compound, space group, system, theory, remark, result
Al2 As1 P1, No. 156, "P3m1 chemical order, 33% hetero-pairs", PBEsol0, doubtful: it includes the strain energy of another functional's geometry, ΔE relative to the P3m1 ordered structure (17% unlike pairs) 0.013 meV/atom
Al1 As2 Ga1, No. 156, -, SCAN, -, calculated direct band gap 1.008 eV